Simulation summary

cubic perovskite strontium metasilicate, Ir incorporated on the Sr sublattice, 1 of 8 replaced by r2SCAN+rVV10 → calculated width of the largest electronic gap close to EF 1.384 eV, calculated occupied-unoccupied gap 1.384 eV